{"formula": "reduced-density amorphous InGaZnO4 (ρ = 5.53 g cm⁻³)", "case": "O atom (bonded to 2 In, 1 Ga and 1 Zn; 2.27 Å from the defect) at interstitial H (charge -1; as a hydroxyl; nearest metals Zn at 2.4 Å, Ga at 2.5 Å, In at 2.5 Å, In at 2.8 Å and Ga at 3.2 Å)", "xc": "HSE06 on r2SCAN geometries", "remark": "such values missed their lab check; a learned potential made the glass; metals trap two of the electrons, and in HSE06 such forms are almost never as stable as charge +1; includes a lasting rearrangement of the glass", "quadrupole coupling C_Q of ¹⁷O [MHz]": 3.52}